formula	symmetry	method	remark	result
CoAgInBi	Pmn2₁	TM	doubtful: it includes the strain energy of another functional's geometry	formation energy 0.21 eV per atom
Cs2BaZn2Te4	C2/m	BEEF-vdW	doubtful	hole mass (harmonic mean over directions) 0.753 m_e